DFT results

Within optB88-vdW//rev-vdW-DF2, *CHCHCHCCH → *CHCCHCHC + *H over Ru(10-11) (remark: the same calculation in rev-vdW-DF2 missed its lab check) is found to have a reaction barrier measured from the adsorbed reactant of 0.38 eV.
*CHCCHCHCC → *CCCHCHCC + *H over Mo(110) was studied in rev-vdW-DF2 (remark: this method missed its lab check), where its reaction barrier measured from the adsorbed reactant equals 1.12 eV.